DFT results

Q: What does r2SCAN give for tetragonal Rb$_{2}$KTaO$_{8}$ (space group I$\bar{4}$2m)?
A: The formation enthalpy is -1.59 eV/atom.

Q: What does PET-OMat-S (machine-learned potential) give for rhombohedral W$_{3}$Mo$_{4}$ (space group R3m)?
A: The formation enthalpy is 0.39 eV/atom.

Q: What does PET-OMAD-S (machine-learned potential) give for hexagonal Ta$_{2}$ZrN$_{3}$ (space group P$\bar{6}$2m)?
A: The formation enthalpy is -1.44 eV/atom.

Task: estimate the PBE result for Ni2AlSb (space group P4mm).
Answer: formation enthalpy -0.21 eV/atom